Computed values

We ran rev-vdW-DF2//r²SCAN+rVV10 on the etch step (*Si)2(*SiH)Si(NH2) + HBr(g) → (*Si)2(*SiH)SiBr + NH3(g) (HBr replacing NH2) on Si(100)-2×1 with each dimer capped by one NH<sub>2</sub> and one H and all NH<sub>2</sub> aligned along one side of the row (1.18 nm² cell) (remark: r2SCAN+rVV10 missed its lab check on barriers; a higher saddle may lie on the way; a lower path may exist; the saddle covers only a later part of the step; the saddle covers only part of the step) and found that its reverse barrier (from the adsorbed products) is 0.46 eV.